First-principles data

According to PBEsol+DMFT, substitutional indium on the molybdenum site (InMo) (site 3 of 3) in Mo₃Se₄Te₄W (Pmm2, No. 25) (on 1 of 6 sublattice sites) has a maximum PM-phase persistent d-shell moment of 0.424 μB and a maximum instantaneous local moment of a d shell of 1.832 μB. At the MACE-MPA-0 (machine-learned potential) level, the yttrium bismuth antimonide Y₅Bi₄Sb (Immm, No. 71) shows an elastic Debye temperature θ_D of 214.7 K. At the HSE06 level, the (101) surface of intermetallic Ta₄PtNi (P4/mcc, No. 124) (5.9 Å slab) shows a N(E) within ~0.2 eV of E_F of 0.784 states/eV per atom. According to LDA, Ir substituting for Hf in Co2HfSi2 (I4/mmm) (1 in 5) (remark: doubtful: it includes the strain energy of another functional's geometry) has an energy of substitution of 3.49 eV. According to HSEsol, a (110) film of I₂Pb₃S₂ (slab thickness of about 12 Å, indexed in the ordered cell, Pb atoms nearest the surface replaced with Sn) has a valence band maximum below the vacuum level of 6.06 eV. At the HLE16 level, a neutral tin-site vacancy (VSn) in a sheet of S₄SnTe (cell size N_atoms = 36) shows a valence band maximum below the vacuum level of 7.81 eV. At the GW (G₀W₀@HSE06) level, ilmenite-type cadmium metastannate shows a calculated largest gap near E_F of 2.968 eV and a calculated highest occupied to lowest unoccupied eigenvalue gap of 2.968 eV. When it is measured, the band gap is 3.07 eV (ilmenite). At the HSE06+D3(BJ) level, the (001) surface of copper diphosphide (P2₁/c, No. 14) (13.7 Å slab) shows a calculated minimum direct band gap of 0.685 eV. At the WC level, the (101̄0) surface of intermetallic HfAu₂Al (P6₃/mmc, No. 194) (7.6 Å slab) (remark: doubtful) shows a N(E) within ~0.2 eV of E_F of 0.550 states/eV per atom. At the r²SCAN level, LaIr2Al3 (P6/mmm) shows a N(E) within ~0.4 eV of E_F of 0.538 states/eV per atom. At the r²SCAN level, a neutral aluminum-site vacancy (VAl) (site 5 of 6) in intermetallic Ru₃IrCu₂Al₆ (P4mm, No. 99) (cell size N_atoms = 48) shows a N(E) within ~0.4 eV of E_F of 0.435 states/eV per atom. At the GAM level, a neutral nickel-site vacancy (VNi) (site 2 of 2) in AsNi₂O₆Sc (R3, No. 146) (cell size N_atoms = 40) shows a net magnetic moment of the simulation cell (spin only) of 0.000 μB and a largest single-site spin moment (m_max) of 1.421 μB. According to r²SCAN+D3(BJ)-ATM, the titanium germanide Ti₃Ge (Cmcm, No. 63) has a formation energy of -0.49 eV per atom. According to r²SCAN, Pt4CoNiCu8 (P2/m) has a volume per atom of 12.8 Å³ per atom. According to optB88-vdW, a neutral nitrogen-site vacancy (VN) (site 5 of 5) in CHf₃N₅Zr₃ (Pmm2, No. 25) (cell size N_atoms = 24) has a N(E) within ~0.4 eV of E_F of 0.290 states/eV per atom. According to rVV10, a sheet of GeI₄Pb (C2/m, No. 12) (3 monolayers) has an energy of cleavage of 0.27 J/m2.